First-principles data

At the TASK level, a P vacancy with added F near the interface of Al2O3 on In-terminated InP(001) (2.0 Å from interface 1 into the InP, whose upper (001) face is cation-terminated and abuts Al2O3) (remark: one site in one model; a metastable level in HSE06; includes a wider rearrangement of the stack; its depth differs with its charge; the same calculation in HSE06 missed its lab check) shows a (+2/+1) charge transition level above the VBM of InP of 1.04 eV and a (0/-1) charge transition level above the VBM of InP of 1.59 eV.